Computed values

rev-vdW-DF2//r2SCAN+rVV10 run on atomic F adsorbed on α-cristobalite SiO2(101) with 4.9 Si-CH3 per nm², coverage 0.61 per nm², reacted: on 1 Si, CH3 came loose from the slab, and in the surface 1 Si-C bond opened (remark: not checked against measurements; other products may be lower) finished: reactive adsorption energy from the gas (negative if exothermic) = -3.15 eV
rev-vdW-DF2//r2SCAN+rVV10 run on SiH2(NEt2)2 adsorbed on bare Si(100), with buckled dimers (p(2×2)), coverage 0.42 per nm², reacted: split into SiC4H12N (on Si) and C4H10N (on Si), 1 Si-N bond opened (remark: the same calculation in r2SCAN+rVV10 missed its lab check; other products may be lower) finished: reactive adsorption energy from the gas (negative if exothermic) = -2.95 eV